First-principles data

formula  space group  system  functional  remark  work function [eV]
(101̄0)-oriented Al₇Zn₂ surface  #162  16.9 Å thick film  r²SCAN  -  4.1
(0 1 0)-oriented Bi₃Sn₂Au₄ surface  #12  6.3 Å thick film  HSE06  -  4.2
(1 1 0)-oriented NiRu₄Y₅ surface  #123  9.5 Å thick film  HSE06  -  3.4
Mn2Hg5  P4/mbm  (100) surface, 9.7 Å film  PBEsol  -  4.3
(112̄0)-oriented SnInCu₆ surface  #187  10.9 Å thick film  HSE06  doubtful  4.1
MnCr₅  -  slab cut parallel to the (100) plane, ≈13-Å-thick layer, film plane {100} in the underlying cubic frame, outermost Cr exchanged for Fe  PBEsol  doubtful  4.3
(1 1 0)-oriented NiPdSb surface  #216  6.2 Å thick film  WC  -  4.6
(0 1 0)-oriented Y₆N₅F surface  #12  10.3 Å thick film  HSE12s  -  3.0